Task: estimate the rigid-ion Morse (force field) result for ordered Ge0.5Si0.5O2 (Cmmm) (+3% strain applied along the [010] axis).
Answer: V/N 9.0 Å³/atom

Task: estimate the r²SCAN result for V2InC (P6_3/mmc) ((0001) in-plane biaxial strain of -3%).
Answer: cell length a 2.918 Å, unit-cell edge length c 13.82 Å, density ρ 7.452 g/cm³, average nearest-neighbor distance 2.231 Å, shortest In nearest-neighbour distance 2.902 Å and maximum first-shell bond length around indium 2.918 Å

Task: estimate the r²SCAN result for HfGe5N8 (R-3m) (remark: doubtful: it includes the strain energy of another functional's geometry).
Answer: E_form -0.24 eV per atom

Task: estimate the HSE result for YGaO3 (P3m1).
Answer: calculated band gap 2.64 eV

Q: What does r²SCAN give for bismuth-I?
A: The density of states N(E) averaged over approximately EF ± 0.4 eV is 0.141 states/eV per atom.

Q: What does GGA-PBE give for ordered Hg0.6Zn0.4Se0.4Te0.6 (R3m) (remark: without LO-TO splitting)?
A: The top zone-centre optical mode is 201 cm⁻¹.

Task: estimate the DFT-LDA result for TiFe (Pm-3m) (+3.6% biaxial strain in the (001) plane).
Answer: mean carrier speed at the Fermi energy 3.772 10⁵ m/s

Q: What does r2SCAN+D3(BJ) give for TaVO5 (Pmn2_1) (biaxially strained by +1.6% in the (010) plane, cell otherwise fixed)?
A: The calculated band gap is 1.96 eV.